Compound & Space group & System & Method & Remark & Result \\
\hline
monoclinic Hf$_2$CoAu & P2$_1$/m, No. 11 & (001) surface plane, 12.2 Å thick film & HISS & - & work function 3.1 eV \\
rhombohedral Cm$_3$CdO$_4$ & R$\bar{3}$m, No. 166 & neutral vacancy on the Cd sublattice (VCd), periodic cell with 32 atoms & r2SCAN & doubtful & density of states within about 0.4 eV of the Fermi level 0.267 states/eV per atom; spin polarisation near the Fermi level -1.01 % \\